TiTa4Si2Sb (I4/mcm), compare: mixture by BEEF-vdW against the same mixture relaxed again -> energy in BEEF-vdW above the mixture of its competing phases 57 meV per atom
Pt2Ga2Al (P-3m1), compare: mixture by BEEF-vdW against the same mixture -> energy in BEEF-vdW above the mixture of its competing phases 47 meV per atom
Ti4NbN5 (I4/m), compare: mixture by BEEF-vdW against the same mixture relaxed again -> energy in BEEF-vdW above the mixture of its competing phases 33 meV per atom
LaNiSb (P63/mmc), compare: mixture by BEEF-vdW against the same mixture relaxed again -> energy in BEEF-vdW above the mixture of its competing phases -30 meV per atom
Ru7PtB16 (Imm2), compare: mixture by BEEF-vdW against the same mixture relaxed again -> energy in BEEF-vdW above the mixture of its competing phases 61 meV per atom
PbAl2S3 (P-3m1), compare: mixture by BEEF-vdW against the same mixture -> energy in BEEF-vdW above the mixture of its competing phases 38 meV per atom
Ta2WC2 (Pnma), compare: mixture by BEEF-vdW against the same mixture relaxed again -> energy in BEEF-vdW above the mixture of its competing phases 40 meV per atom
SnClF3 (I41/a), compare: mixture by BEEF-vdW against the same mixture relaxed again -> energy in BEEF-vdW above the mixture of its competing phases 43 meV per atom
Zr3Al2 (P42/mnm), compare: mixture by BEEF-vdW against the same mixture relaxed again -> energy in BEEF-vdW above the mixture of its competing phases 34 meV per atom
Ni11Ir24Sb (Pmmm), compare: mixture by BEEF-vdW against the same mixture relaxed again -> energy in BEEF-vdW above the mixture of its competing phases 61 meV per atom
Zr26N27 (Fm-3m), compare: mixture by BEEF-vdW against the same mixture relaxed again -> energy in BEEF-vdW above the mixture of its competing phases 2 meV per atom
NaWO3 (C2/m), compare: mixture by BEEF-vdW against the same mixture relaxed again -> energy in BEEF-vdW above the mixture of its competing phases 56 meV per atom